DFT results

PBEsol gives Bi1 Ca1 Cl1 S2 (space group C2/m, no. 12) (remark: without LO-TO splitting) a highest phonon wavenumber at q = 0 (without LO–TO splitting) of 300 cm^-1.

PET-MAD-S 1.6 (machine-learned potential) gives the (11-20) surface of Ga3 Pd1 Sr2 (space group P-6m2, no. 187) (thickness t = 4.3 Å) a specific surface energy of 0.91 J/m2.

vdW-DF-cx predicts that a neutral interstitial H atom in Cd1 O7 Zn6 (space group C2, no. 5) (28 atoms per supercell, pure elements as reference) (remark: doubtful: it includes the strain energy of another functional's geometry) has an E_form of 0.77 eV.

r²SCAN gives the (10-10) surface of Na3Sr3Sb2Bi (space group P-62m) (7.1 Å film) a specific surface energy of 0.68 J/m2.

PBEsol predicts that the (110) surface of Fe1 Ga1 Mn1 V1 (space group F-43m, no. 216) (thickness t = 8.0 Å) (remark: doubtful) has a work function of 4.80 eV.

r2SCAN+rVV10 gives MoOBr3Cl (space group P1) an atomic volume of 25.2 A^3/atom.

PBEsol predicts that a 2D form of Ca2 Cl2 S1 (space group R-3m, no. 166) (3 layers thick) has a theoretical Eg (direct) of 4.130 eV.

AM05 predicts that a (11-20) slab of Ca2 Cu1 Mg2 (around 8 Å in thickness, indices relative to the ordered structure's axes, outermost Ca exchanged for Ba) (remark: doubtful) has a DOS within ~0.2 eV of EF of 0.771 states/eV per atom.

PBEsol gives a neutral Cu interstitial in SrAuAs (space group P63/mmc) (24-atom cell, from the pure elements) an E_form of 2.04 eV.

r2SCAN+D3(BJ) predicts that Al1 P1 S2 Se2 (space group P222, no. 16) (remark: doubtful) has a unit-cell edge length c of 9.683 Å.

rVV10 gives a 2D form of P1 Sb1 (space group R3m, no. 160) (2 layers thick) (remark: doubtful) an electron affinity of 3.82 eV.

PBEsol gives Al1 Au2 Ti1 (space group P4/mmm, no. 123) an atomic volume of 16.2 A^3/atom.